| compound | symmetry | functional | remark | mixing enthalpy with respect to Cmc21 Bi2GeO5 and Cmc21 Sb2GeO5 [meV/atom] |
|---|---|---|---|---|
| BiSb3Ge2O10 | P1, No. 1 | MACE-MPA-0 (machine-learned potential) | doubtful: the cell and its end members may not have kept one structure | -6.429 |